Calculated properties

InGaZnO4 [P2/m], W on In's site next to a vacancy of Ga, Ga and Zn ordered in rows, charge +2, spin 1, on the In site with 6 O at a mean 2.19 Å, about C1 symmetry, nucleus: Ga with 5 O at 1.86 to 2.17 Å, 4.01 Å from the atom with the most spin; DFT-HSE06 (remark: the isotropic part lacks core polarization); ⁶⁹Ga isotropic hyperfine coupling: -46.5 MHz; ⁶⁹Ga anisotropic hyperfine parameter b (A∥ = a + 2b): -0.49 MHz
a-In-Zn-O (cation ratio In:Zn = 1:1), O atom (bonded to 3 In and 1 Zn; 3.77 Å from the defect) at interstitial H (charge -1; as a hydroxyl; nearest metals In at 2.6 Å, Zn at 2.6 Å, In at 2.6 Å, Zn at 2.7 Å and In at 2.9 Å); LAK on r2SCAN geometries (remark: such values missed their lab check; a learned potential made the glass; it may ionize in a larger cell; metals trap two of the electrons, and in HSE06 such forms are almost never as stable as charge +1); ¹⁷O NMR quadrupolar coupling parameter C_Q: -2.07 MHz
the aqueous cleavage of the Si-H bond of Si(GeH3)F2-H (a cluster model of SiGe) by water, 3 further explicit waters, in pure water, associative path; PBE0-D3(BJ)/SMD//B3LYP-D4 (remark: this method missed its lab check); Gibbs energy change ΔG for forming the prereaction complex from the separated reactants at 25 °C: 21.7 kJ mol⁻¹; ΔG(separated reactants → TS1) for Si-O formation with 2 H transfers at 25 °C: 43.7 kJ mol⁻¹; ΔG<sub>IM</sub> relative to the sum of the isolated reactants (adduct intermediate, T = 25 °C): 24.6 kJ mol⁻¹; ΔG<sub>TS2</sub> (Si-H breaking + H transfer, T = 25 °C, relative to the free reactants): 56.5 kJ mol⁻¹; free energy of the product complex with respect to the isolated reactants at 25 °C: -78.1 kJ mol⁻¹
TaNBr adsorbed on the nitrogen-terminated (10-11) face of epsilon-phase TaN; rev-vdW-DF2; sum of net atomic Bader charges over the adsorbate: 0.04 e; adsorbate-induced work function change, one adsorbate per 1.12 nm²: 0.33 eV; wavenumber of the stiffest harmonic adsorbate mode: 682 1/cm
O vacancy near the amorphous SiO<sub>2</sub>/amorphous InGaZnO<sub>4</sub> interface, 1.6 Å into the amorphous SiO2 from interface 1, at a site bonded to 2 Si + 1 Zn, Fermi level at the VBM of amorphous InGaZnO4, against O2 molecules; DFT-r2SCAN (remark: one site in one model; not checked against measurements); ΔH<sub>f</sub> (q = +2): 1.44 eV; ΔH<sub>f</sub> (q = 0): 5.88 eV
a free-standing (011) film of 8 cation layers cut from polar orthorhombic (Pca21) HfO2, polar axis c, with 4 H2O taken up on each face per 37 Å² cell; one-shot HSE06 on r2SCAN+rVV10 orbitals and geometries (remark: not checked against measurements; includes the effect of the field from its faces' net charge); slab energy in excess of the bulk crystal and free H<sub>2</sub>O at 0 K, divided by the total area of both surfaces: -0.187 J m-2; relative energy (references: bulk monoclinic P21/c and free H<sub>2</sub>O, 0 K): 17.8 meV per cation
a 5-layer stack of WSe2 in AbA BaB AbA BaB AbA stacking, sites lettered from the bottom, anions in capitals; optB86b-vdW (remark: not checked against measurements); difference in mean electrostatic potential at the atomic sites (layer 2 minus layer 1, counted from the bottom): 8.8 mV; difference in mean electrostatic potential at the atomic sites (layer 3 minus layer 2, counted from the bottom): 0.0 mV; difference in mean electrostatic potential at the atomic sites (layer 4 minus layer 3, counted from the bottom): 0.0 mV; difference in mean electrostatic potential at the atomic sites (layer 5 minus layer 4, counted from the bottom): -8.8 mV
sapphire (Al<sub>2</sub>O<sub>3</sub>), defect pair of a H interstitial defect and a Mg substitutional on Al (H<sub>i</sub>–Mg<sub>Al</sub>), charge -1, spin 1/2, about C3 symmetry, nucleus: Al with 6 O at 1.88 to 1.97 Å and 1 H at 1.91 Å, 1.91 Å from the atom with the most spin; r2SCAN on HSE06 geometries (remark: this charge is never the stable one); quadrupole coupling constant C<sub>Q</sub>(²⁷Al): 0.84 MHz; Voronoi spin population of the atom: 0.002 electrons
anatase (O<sub>2</sub>Ti), W substitutional on Ti (WTi), with the pure elements as reservoirs; DFT-HSE06 (remark: a hybrid suits this metal reservoir poorly; not checked against measurements); defect formation energy with E<sub>F</sub> halfway between the VBM and CBM: 0.93 eV; preferred defect charge q with the electron chemical potential at mid-gap: 2 e; formation energy E<sub>f</sub> of the defect with charge +2 for a Fermi level at the top of the valence band: -2.75 eV; formation energy E<sub>f</sub> of the defect with charge +1 for a Fermi level at the top of the valence band: 0.89 eV
the reaction N2H4* → NH2NH* + H* on Ir(111) precovered with 7.8 NH per nm², 1.03 nm² cell; RPBE//rev-vdW-DF2 (remark: the layer rearranges into a higher form than its reference, and a lower one may exist); reverse activation barrier from the separately adsorbed products: 0.64 eV
Si-terminated NiSi<sub>2</sub>(111) surface with one Si atom at 3.0 Å depth replaced by N, N relaxes off the site; rev-vdW-DF2; perpendicular height of nitrogen measured from the outermost atoms of the clean surface: -0.99 Å; off-site displacement of N: 2.36 Å; nearest-neighbor N–Si distance: 1.76 Å; nearest-neighbor N–Ni distance: 1.94 Å; Bader charge on N: -2.05 e; Δr<sub>max</sub> (host atoms): 0.79 Å
amorphous In-Ga-Zn oxide (In:Ga:Zn = 4:2:3), O atom (bonded to 4 Zn; 3.61 Å from the defect) at an O vacancy (charge 0; the missing O was bonded to 1 In, 1 Ga and 2 Zn; nearest metals Ga at 1.7 Å, Zn at 1.9 Å, Zn at 2.0 Å, In at 2.9 Å and Ga at 3.2 Å); HSE06 on r2SCAN geometries (remark: such values missed their lab check; a learned potential made the glass); ¹⁷O NMR quadrupolar coupling parameter C_Q: -1.59 MHz